Simulation summary

Crystal, Space group, System, Theory, Remark, Result
BeMnO3, R-3c, -, r²SCAN, -, modulus of rigidity 152 GPa; Young's modulus 378 GPa
ZrNbCuSi2As2, P4/nmm, -, r²SCAN, -, bulk modulus B 144 GPa
MoBO3, R-3c, temperature: 300, Boltzmann equation in the hybrid HSE06, without scattering by spins, "directionally averaged HSE06 κ_L at room temperature 36.1 W m-1 K-1; smallest eigenvalue of κ_lat (HSE06, phonon BTE, T = 300 K) 33.35 W m-1 K-1; anisotropy factor κ_lat(max)/κ_lat(min) at room temperature from the BTE with the HSE06 hybrid functional 1.12"
MgCoIn2, P42/mnm, -, PBEsol, -, average volume per atom 19.3 Å3/atom
Nb6PbSi, F4132, -, r²SCAN, -, density 9.15 g/cc; energy relative to competing phases 38 meV/atom; cohesive energy 5.97 eV/atom; N(E_F) 1.11 per eV per atom
Hf2ON2, P-3c1, -, "r2SCAN with the gap of HSE06, with independent particles", -, Im(ñ) of the film at 365 nm 0.00; thin-film refractive index (n) at λ = 365 nm 2.95
Zr4CoNi, I422, -, PBEsol, -, density 7.59 g/cc; energy relative to competing phases 4 meV/atom; N(E_F) 1.08 per eV per atom
LuNi2B2C, I4/mmm, "(112) surface, no spin", r²SCAN, -, specific surface energy 1.79 J/m^2
NbMo4N3, C2/m, -, LDA, -, formation energy from the elements -0.73 eV/atom
Ba6V4SeS15, R3c, -, r²SCAN, -, average volume per atom 29.7 Å3/atom
TbScSe2, R-3m, (10-14) surface, r²SCAN, -, workfunction 2.79 eV
MgZnSi2As4, I-4, -, r²SCAN, -, modulus of rigidity 39 GPa; Young's modulus 98 GPa
YMoN3, C2/c, -, r²SCAN, -, average volume per atom 14.9 Å3/atom
Cs2HgSnTe4, I-42m, -, r2SCAN+rVV10, -, average volume per atom 38.8 Å3/atom
PtS2, P-3m1, "bands: hse06, direction: fastest, kelvin: 300, field: 100, length: 50, screening: 0.058", "ensemble Monte Carlo (on r2SCAN's valleys corrected by HSE06, with an input set by hand)", "with an input chosen by hand, with couplings borrowed from higher states", peak electron drift velocity 0.82 10⁷ cm/s; E-field to attain 90% of max. electron velocity 130 kV/cm; relative decrease in electron velocity between the peak-velocity field and twice that field 8 %; drift velocity of electrons in an electric field of 100 kV/cm 0.68 10⁷ cm/s; average electron energy at 100 kV/cm 0.066 eV; electron v_avg from x = 0 to 50 nm under an applied field of 100 kV/cm 0.66 10⁷ cm/s
ordered ZnTe0.5S0.5 (010), Pna21, -, r²SCAN, -, specific surface energy 0.34 J/m^2
Cs5SnAs2P, P21/c, -, r2SCAN+rVV10, -, average volume per atom 38.4 Å3/atom
Ir2Ga3, P-4c2, -, r²SCAN, -, computed VBM–CBM gap 0.00 eV
AuSbTe, C2/c, -, HSE06, -, computed minimum direct band gap 0.71 eV
YMg2, I4/mmm, -, G0W0@r2SCAN, -, G0W0 electron lifetime at 2 eV 3.9 fs; electron inelastic mean free path λ at 2 eV in the G0W0 approximation 2.2 nm; electron inelastic mean free path λ at 5 eV in the G0W0 approximation 0.8 nm; hot-hole lifetime at 2 eV (G0W0) 2.8 fs; inelastic mean free path (IMFP) of 2 eV holes from G₀W₀ 1.7 nm
Ca2Ge3O8, R-3m, temperature: 300, r²SCAN, -, "κ_L along the highest-κ direction at room temperature (r2SCAN, BTE) 16.20 W m-1 K-1; isotope-pure κ_ph at room temperature, averaged over directions (BTE, r2SCAN) 15.16 W m-1 K-1; four-phonon scattering fraction for heat-carrying modes at room temperature from the Boltzmann transport equation with r2SCAN 1.9 %; cutoff MFP giving half of the total lattice thermal conductivity at room temperature by the BTE with the r2SCAN meta-GGA 60.8 nm; lattice thermal conductivity along the a axis at room temperature from the Boltzmann transport equation with r2SCAN 16.20 W m-1 K-1; lattice contribution to the thermal conductivity along b at room temperature (Boltzmann transport, r2SCAN meta-GGA) 16.20 W m-1 K-1"
WRe3C2, P-6m2, -, "phonons alone in r2SCAN, at 300 K", -, r2SCAN electron mean free path at room temperature 11.6 nm
PbPt2GaAl3O11, P63mc, -, r²SCAN, -, bulk modulus B 175 GPa
ordered MgSe0.75S0.25, R3m, -, "r2SCAN+rVV10, without spin-orbit coupling, averaged at 300 K, over all directions", -, average hole effective mass 1.39 m_0